Simulation summary

Calculations on the gas-phase reaction In(tBu)3 → InH(tBu)2 + Me2C=CH2 with ωB97M-V//PBE0-D3(BJ) (remark: not checked against measurements) yield a one-step enthalpy of the transition state relative to the reactants at 298 K of 150.5 kJ/mol, a single-step Gibbs free energy barrier at 298 K and 1 bar of 154 kJ/mol, a single-step Gibbs free energy barrier at 500 K and 1 bar of 155 kJ/mol and a single-step Gibbs free energy barrier at 700 K and 1 bar of 157 kJ/mol.
With transition-state theory on r²SCAN+rVV10, we obtain for the reaction O-H* + HfCl4 → O-HfCl3* + HCl (first ligand exchange) on non-crystalline Ta₂O₅ bearing 4.7 surface OH groups per nm² (1.27 nm² supercell) (remark: this method missed its lab check on barriers; one patch of a glass that a learned potential made) a log10 surface reaction rate constant (s⁻¹, from the adsorbed state, 100 °C) of 4.0, a log10 surface reaction rate constant (s⁻¹, from the adsorbed state, 200 °C) of 6.1, a log10 surface reaction rate constant (s⁻¹, from the adsorbed state, 300 °C) of 7.4 and a log10 surface reaction rate constant (s⁻¹, from the adsorbed state, 400 °C) of 8.4.